Simulation summary

CoSi2 (Fm-3m), interstitial Re next to a vacancy of Co, in a hole beside the vacant site; PBEsol + defect scattering theory (remark: not checked against measurements); Δρ$_{0}$/c in the dilute limit 22.4 μΩ cm per at.%
ScSi (Cmcm, #63), C interstitial paired with a Sc monovacancy; RPBE + defect scattering theory (remark: not checked against measurements; only metastable, as the same atoms are lower as a pair; another form has nearly the same energy); direction-averaged residual resistivity per atomic percent in the dilute limit 73.1 μΩ cm per at.%
ReAl$_{6}$ (Cmcm, #63), C interstitial paired with an Al monovacancy, vacant Al 8g position; r²SCAN + defect scattering theory (remark: not checked against measurements; only the initial slope, as a whole at.% may add far less); direction-averaged residual resistivity per atomic percent in the dilute limit 84.4 μΩ cm per at.%; a-axis residual resistivity per atomic percent in the dilute limit 129 μΩ cm per at.%; dilute-limit defect resistivity per at.% for current along b 62.7 μΩ cm per at.%; residual resistivity increase per at.% of defects along [001], dilute limit 61.7 μΩ cm per at.%
Al3V (I4/mmm), interstitial O next to a vacancy of Al, vacancy on the 2b Al site, D022 structure; RPBE + defect scattering theory (remark: not checked against measurements; only the initial slope, as a whole at.% may add far less; it's magnetic in only some functionals); direction-averaged residual resistivity per atomic percent in the dilute limit 420 μΩ cm per at.%
NiAl$_{3}$ (Pnma, #62), C interstitial paired with an Al monovacancy, V_Al on the 4c site; PBEsol + defect scattering theory (remark: not checked against measurements); direction-averaged residual resistivity per atomic percent in the dilute limit 30.9 μΩ cm per at.%
Nb3Al (Pm-3n), added Nb atom, having taken the site of one Al, which it pushed off; PBEsol + defect scattering theory (remark: not checked against measurements; the lattice has imaginary phonons in one or more functionals; may not be converged with the cell's size; less reliable, as a host atom has left its site; may depend on the cell's size); Δρ$_{0}$/c in the dilute limit 71.8 μΩ cm per at.%
ScAl$_{2}$ (Fd-3m, #227), N interstitial paired with a Sc monovacancy, in a hole beside the vacant site; r²SCAN + defect scattering theory (remark: not checked against measurements); Δρ$_{0}$/c in the dilute limit 45.6 μΩ cm per at.%